First-principles data

Compound & Symmetry & System & Method & Remark & Surface energy [J/m2] \\
\hline
9R-ZnS & R3m & (11-20) surface, 5.6 Å film & PBE & - & 0.49 \\
alpha-LiAlO2 & - & (11-20) slab, film thickness 7.0 Å & PBE & doubtful: it includes the strain energy of another functional's geometry & 2.12 \\